r²SCAN+SOC run on Ag5In3 (Cmmm), Al substituting for In (next to 8 Ag and 4 In), 1 in 12 finished: density of states within about 0.4 eV of the Fermi level = 0.296 states/eV per atom
GGA-PBEsol run on Ba₂RhCu₂ (R3̄m), zinc-for-copper substitution (Zn_Cu), 1 in 14 finished: substitution energy = -0.3 eV
LDA run on Cu3Pd5Sn3 (Cm) (remark: doubtful: it includes the strain energy of another functional's geometry) finished: energy of mixing from Pd8Sn3 and Cu8Sn3 in the C2/m structure = -44.08 meV/atom
HISS run on CaZnAsH (R3̄m), (112̄0) slab, 10.2 Å film finished: theoretical band gap = 2.1 eV
LDA run on Hf4S (P2/c), (001) surface, 5.7 Å film finished: work function = 3.6 eV
r²SCAN run on ZrB2, (10-11) film, about 13 Å thick finished: density of states within about 0.2 eV of the Fermi level = 0.202 states/eV per atom
MACE-MPA-0 (machine-learned potential) run on Fe₂AlCd₁₁ (Cm) finished: formation energy = 0.1 eV/atom
r²SCAN run on ScZr5Rh6 (Cmmm), (010) surface, 13.8 Å film finished: work function = 3.9 eV
vdW-DF2 run on HfSnS₂Te₂ (P3̄m1), neutral sulfur vacancy (V_S), 24-atom cell, from the pure elements finished: formation energy = 0.9 eV
HSE12s run on Ti₁₀AuSb₅ (C2) finished: density of states within about 0.4 eV of the Fermi level = 0.556 states/eV per atom
HSE06 run on Mg4Co (C2/c), (001) surface, 3.9 Å film (remark: doubtful) finished: work function = 3.4 eV
r²SCAN+D3(BJ)-ATM run on Sr₂Zn₆Ga₃ (P6̄2m), (101̄0) slab, 6.7 Å film (remark: doubtful) finished: density of states within about 0.2 eV of the Fermi level = 0.489 states/eV per atom
GGA-PBEsol run on VMoMnFeAl (R3m), (112̄0) slab, 8.1 Å film finished: surface energy = 2.9 J/m2
r²SCAN+rVV10 run on La5NS4 (I4/mmm), (110) surface, 5.7 Å film finished: work function = 2.1 eV
r²SCAN+D3(BJ) run on Nb₂MoS₅Se (Cm) finished: density = 5.010 g/cm³, mean distance to the nearest neighbour = 2.439 Å, lattice constant a = 5.733 Å, lattice constant b = 9.901 Å, lattice constant c = 6.374 Å, β of the conventional cell = 107.3 °
MACE-MPA-0 (machine-learned potential) run on WC-type HfS, (112̄0) slab, 10.1 Å film finished: surface energy = 1.2 J/m2
OFR2 run on RhGa₄ (P4̄2₁c), (001) slab, 13.0 Å film finished: density of states within about 0.2 eV of the Fermi level = 0.295 states/eV per atom
r²SCAN+D3(BJ) run on La6PtZn5 (C2/m), neutral Pt-on-Zn antisite (next to 8 La), 36-atom cell, from the pure elements finished: formation energy = -1.9 eV
r²SCAN run on Nb₃WMo₄ (P4/mmm), titanium-for-tungsten substitution (Ti_W), 1 in 4 finished: lattice constant a = 3.204 Å, lattice constant c = 12.81 Å, mean distance from the doped site to its 8 nearest neighbours = 2.757 Å, change in volume per atom = -0.078 %
rev-vdW-DF2 run on Hf₄SiN₂ (Cmcm), germanium-for-silicon substitution (Ge_Si), 1 in 4 finished: density of states within about 0.4 eV of the Fermi level = 0.361 states/eV per atom
r²SCAN run on rocksalt ZnO (Fm3̄m) finished: lattice constant a = 4.276 Å [experiment: a = 4.27 Å (rock salt, 298 K, high-pressure phase, extrapolated to zero pressure, high-pressure X-ray diffraction)]
r²SCAN+SOC run on GeSi₆C (Pmm2), arsenic-for-silicon substitution (As_Si) (site 1 of 6), 1 in 48 finished: density of states within about 0.4 eV of the Fermi level = 0.095 states/eV per atom
r²SCAN run on BaNiCu2 (R-3m), (11-20) surface, 4.2 Å film finished: mean distance to the nearest neighbour = 2.500 Å, distance between the film's outermost nuclei = 2.368 Å, shortest distance between two atoms = 2.302 Å
GGA-PBEsol run on B11 TiAg (P4/nmm), Cu substituting for Ag, 1 in 16 finished: density of states within about 0.4 eV of the Fermi level = 0.574 states/eV per atom
rVV10 run on SnZnS₂ (P6₃mc) finished: volume = 24 Å³/atom
GGA-PBEsol run on Cd5Sn3Se8 (R-3m), neutral Sn vacancy, 32-atom cell finished: density of states within about 0.4 eV of the Fermi level = 0.209 states/eV per atom
r²SCAN run on Hf₁₀VSnSb₄ (C2), tungsten-for-hafnium substitution (W_Hf) (6-fold site), 1 in 20 finished: density of states within about 0.4 eV of the Fermi level = 0.700 states/eV per atom
HISS run on Nb7Mo5 (Cmmm) finished: density of states within about 0.4 eV of the Fermi level = 0.692 states/eV per atom
r²SCAN run on InGa₄Al₃As₈ (Pm), tin-for-aluminum substitution (Sn_Al) (site 1 of 3), 1 in 6 finished: theoretical widest gap near the Fermi level = 0.869 eV, theoretical gap between filled and empty levels = 0.000 eV
GGA-PBEsol run on Mn (Pm3̄n), (110) slab, 8.5 Å film (remark: doubtful) finished: surface energy = 3.4 J/m2
GGA-PBEsol run on Sc₃Ru₂Co (Cmmm) finished: volume = 15 Å³/atom
PET-OMat-S (machine-learned potential) run on HfTa₂Nb₅N₈ (P1), neutral antisite niobium on the tantalum sublattice (Nb_Ta) (site 1 of 2), 32-atom cell, from the pure elements finished: formation energy = 0.0 eV